Simulation summary

| crystal | space group | case | theory | computed minimum direct energy gap [eV] | observed |
|---|---|---|---|---|---|
| rock-salt SrSe | Fm-3m | on the r2SCAN+rVV10 structure | G0W0@r2SCAN | 4.65 | smallest direct gap = 4.47 eV (NaCl structure, 2 K, at X) |
| oldhamite (CaS) | - | - | HSE | 4.32 | smallest direct gap = 5.34 eV (NaCl type, single crystal, 2 K, direct gap at X point) |